Simulation summary

crystal & space group & system & functional & remark & result \\
\hline
Mg3Y3PdCuGa & P-6 & - & r2SCAN+SOC & - & density of electronic states g(E) within roughly 0.4 eV on either side of the Fermi level 0.676 states/eV per atom \\
In4AuPd15 & P4/mmm & neutral Pd vacancy (V_{Pd}) (site 1 of 6), 40-atom cell & SG4 & - & density of electronic states g(E) within roughly 0.4 eV on either side of the Fermi level 0.816 states/eV per atom \\
IrPdGe2 & Pmn21 & neutral B interstitial, 32-atom cell & r2SCAN+SOC & - & density of electronic states g(E) within roughly 0.4 eV on either side of the Fermi level 0.286 states/eV per atom \\
CuPtPd5Co4Fe & Pm & - & r2SCAN meta-GGA & - & density of electronic states g(E) within roughly 0.4 eV on either side of the Fermi level 0.720 states/eV per atom; near-EF spin polarization -62.11 %; highest spin moment of any atom 3.367 μB; energy relative to the composition-weighted average of FeCo4Pt6Cu and FeCo4Pd6Cu in their Pmm2 forms -7.416 meV per atom \\
Pd3Hf5 & P4/mmm & Ni substituting for Pd (Ni_{Pd}) (site 1 of 2), 1 in 12 & HLE17 & - & density of electronic states g(E) within roughly 0.4 eV on either side of the Fermi level 0.871 states/eV per atom \\
Ag12CuZn2 & Immm & - & r2SCAN+rVV10 & - & density of electronic states g(E) within roughly 0.4 eV on either side of the Fermi level 0.267 states/eV per atom \\
Zn2Cu9Ge & P4/mmm & neutral B interstitial defect (B_{i}), 48-atom cell & DFT-LDA & - & density of electronic states g(E) within roughly 0.4 eV on either side of the Fermi level 0.258 states/eV per atom \\
ZnCaSi & P6_3/mmc & neutral Zn vacancy (V_{Zn}), 24-atom cell & r2SCAN-L & - & density of electronic states g(E) within roughly 0.4 eV on either side of the Fermi level 0.243 states/eV per atom \\
MgLa2YCo & P4/mmm & neutral Y vacancy, 30-atom cell & HSE06 hybrid DFT & - & density of electronic states g(E) within roughly 0.4 eV on either side of the Fermi level 0.897 states/eV per atom \\
Ga6Au3Sr2 & P31m & - & v2-sregTM & - & density of electronic states g(E) within roughly 0.4 eV on either side of the Fermi level 0.413 states/eV per atom \\
Pd8Te7Cl & Pmm2 & middle pair & DFT-LDA & - & density of electronic states g(E) within roughly 0.4 eV on either side of the Fermi level 0.560 states/eV per atom \\
VSi2 & I4/mmm & Pb substituting for Si (Pb_{Si}), 1 in 18 & HSE06 hybrid DFT & - & density of electronic states g(E) within roughly 0.4 eV on either side of the Fermi level 0.321 states/eV per atom \\
W2Nb2S5Se3 & Pm & - & r2SCAN+D3(BJ)-ATM & - & density of electronic states g(E) within roughly 0.4 eV on either side of the Fermi level 0.473 states/eV per atom \\
Ti9HfGe6 & P312 & - & HSE06 hybrid DFT & - & density of electronic states g(E) within roughly 0.4 eV on either side of the Fermi level 0.441 states/eV per atom \\
MoZr4HfN6 & P3m1 & - & MS-PBEl & - & density of electronic states g(E) within roughly 0.4 eV on either side of the Fermi level 0.399 states/eV per atom \\
Ca2Pd3Au & R-3m & neutral Ca-on-Au antisite, 24-atom cell & LAK & - & density of electronic states g(E) within roughly 0.4 eV on either side of the Fermi level 0.382 states/eV per atom \\
Ga3PSb2 & P3m1 & neutral P vacancy (V_{P}), 24-atom cell & DFT-LDA & - & density of electronic states g(E) within roughly 0.4 eV on either side of the Fermi level 0.286 states/eV per atom \\
Al9MoNbTa & Fmm2 & - & SOGGA & - & density of electronic states g(E) within roughly 0.4 eV on either side of the Fermi level 0.328 states/eV per atom \\
AlZn2SrSi & I4mm & neutral Sr vacancy (V_{Sr}), 25-atom cell & OFR2 & - & density of electronic states g(E) within roughly 0.4 eV on either side of the Fermi level 0.295 states/eV per atom \\
Ta3WC3 & R3m & neutral W interstitial, 28-atom cell & GGA-PBEsol & - & density of electronic states g(E) within roughly 0.4 eV on either side of the Fermi level 0.388 states/eV per atom \\
Sc8GeAs5 & I-4 & neutral Sc vacancy (V_{Sc}) (site 2 of 2), 28-atom cell & optB88-vdW & - & density of electronic states g(E) within roughly 0.4 eV on either side of the Fermi level 0.775 states/eV per atom \\
A15 IrV3 & - & Li substituting for Ir (Li_{Ir}), 1 in 8 & MS-B86bl & - & density of electronic states g(E) within roughly 0.4 eV on either side of the Fermi level 0.800 states/eV per atom \\
IrCo6Ni5 & Cmmm & neutral Ni vacancy (site 3 of 3), 36-atom cell & HSE06 hybrid DFT & doubtful: the cells may be in different spin or electronic states, so their differences needn't come from the stated change & density of electronic states g(E) within roughly 0.4 eV on either side of the Fermi level 0.323 states/eV per atom; near-EF spin polarization -31.10 %; total spin magnetic moment of the cell 49.04 μB; highest spin moment of any atom 2.250 μB \\
AlIr2HfSr & I-4m2 & neutral Sr vacancy (V_{Sr}), 25-atom cell & GGA-PBEsol & - & density of electronic states g(E) within roughly 0.4 eV on either side of the Fermi level 0.490 states/eV per atom \\
Ni4Pd4Co & I4/mmm & - & HSE06 hybrid DFT & - & density of electronic states g(E) within roughly 0.4 eV on either side of the Fermi level 0.337 states/eV per atom; near-EF spin polarization -33.95 %; highest spin moment of any atom 2.446 μB \\
Sn2ReMoS8 & P1 & In substituting for Sn (In_{Sn}) (site 1 of 2), 1 in 6 & HISS & - & density of electronic states g(E) within roughly 0.4 eV on either side of the Fermi level 0.200 states/eV per atom \\
paramontroseite VO2 & - & Bi substituting for vanadium (Bi_{V}), 1 in 8 & r2SCAN meta-GGA & - & density of electronic states g(E) within roughly 0.4 eV on either side of the Fermi level 0.333 states/eV per atom; near-EF spin polarization 95.67 %; total spin magnetic moment of the cell 6 μB; highest spin moment of any atom 1.020 μB \\
L21 AlNi2Hf & - & neutral Al antisite on the Ni site (Al_{Ni}), 32-atom cell & r2SCAN meta-GGA & - & density of electronic states g(E) within roughly 0.4 eV on either side of the Fermi level 0.606 states/eV per atom \\
Rh2ScSi2 & I4/mmm & Pt substituting for Rh (Pt_{Rh}), 1 in 10 & SCAN & - & density of electronic states g(E) within roughly 0.4 eV on either side of the Fermi level 0.394 states/eV per atom \\
PbPdYb & P-62m & Au substituting for Pd (Au_{Pd}) (next to 3 Pb and 6 Yb), 11.1% Au & GGA-PBEsol & doubtful: the average over energy may be far from the value at the Fermi level itself, and can even change the other way & density of electronic states g(E) within roughly 0.4 eV on either side of the Fermi level 4.302 states/eV per atom \\
Al3W & Pmm2 & neutral Al vacancy (V_{Al}) (site 3 of 3), 32-atom cell & OFR2 & - & density of electronic states g(E) within roughly 0.4 eV on either side of the Fermi level 0.366 states/eV per atom \\
AlAgNiTi3 & I4/mmm & - & HSEsol & - & density of electronic states g(E) within roughly 0.4 eV on either side of the Fermi level 0.716 states/eV per atom \\